r2SCAN+rVV10//rev-vdW-DF2 predicts that *RhCl(CO)2 → *Rh(CO)2 + *Cl on CO*-precovered Rh(111), 7.9 CO* nm⁻² (supercell area of 1.01 nm²) (remark: the same calculation in rev-vdW-DF2 missed its lab check on clean surfaces' barriers; the barrier may be too high, as the path starts above the reactants' lowest state; the layer rearranges into a higher form than its reference, and a lower one may exist; the slab's lower magnetic state isn't used) has a ΔΔE_TS (covered − clean, each vs. gas phase) of 1.57 eV.
optB88-vdW//rev-vdW-DF2 predicts that the reaction Ru(cymene)(chd)* → Ru(cyclo[C(CH(CH3)2)CHCHC(CH2)CHCH])(chd)* + H* on Ru(0001) precovered with 5.7 NH per nm² (1.59 nm² cell, chd: 1,3-cyclohexadiene, cymene: p-cymene) (remark: the same calculation in rev-vdW-DF2 missed its lab check on clean surfaces' barriers; it binds differently on the clean surface) has a ΔΔE_TS (covered − clean, each vs. gas phase) of 0.89 eV.
r2SCAN+rVV10//rev-vdW-DF2 gives MoCl5* dissociation to MoCl4* + Cl* on O/Mo(110) with 6.2 O atoms/nm² (supercell area of 1.12 nm²) (remark: the same calculation in rev-vdW-DF2 missed its lab check on clean surfaces' barriers; the saddle has no imaginary mode on a rigid slab; the layer rearranges into a higher form than its reference, and a lower one may exist; the clean surface's value is doubtful) a ΔΔE_TS (covered − clean, each vs. gas phase) of 1.05 eV.